InMo<sub>3</sub>(210) surface [Pm-3n] / r2SCAN / surface energy 2.47 J/m²
Cd<sub>2</sub>Ca<sub>3</sub>O<sub>5</sub> [Immm] / G0W0 from r²SCAN, before the exciton / computed band gap by G0W0, before the exciton 3.15 eV
Ge<sub>3</sub>Sb<sub>2</sub>O<sub>9</sub> [P6<sub>3</sub>/m] / r2SCAN / electronic permittivity behind the polarons 3.45 / static permittivity behind the polarons 7.8 / mean energy of the longitudinal polar phonons 62 meV
Ti<sub>3</sub>O<sub>5</sub> [C2/m] / r2SCAN / bulk modulus 181 GPa